Computed values

* niobia (space group P2/m), -3% uniaxial strain along [010], other dimensions held: PBE harmonic mean of the directional hole effective masses 1.787 m0, total energy per atom referenced to zero strain 18.50 meV per atom, longitudinal stress in uniaxial tension (+) or compression (−) -13.52 GPa
* HfSnSi2O8 (space group I-4m2), on the lattice of HfGeSi2O8: r2SCAN harmonic mean of the directional hole effective masses 1.934 m0
* WMo3S6Te2 (space group Imm2): r2SCAN+D3(BJ) (remark: doubtful: two programs disagree under rev-vdW-DF2) harmonic mean of the directional hole effective masses 2.916 m0
* ordered Si0.5Ge0.5 (space group P2_1/m), +1.2% biaxial strain in the (001) plane: PBEsol harmonic mean of the directional hole effective masses 0.135 m0, total energy per atom referenced to zero strain 3.443 meV per atom, average in-plane stress (tensile positive) 2.142 GPa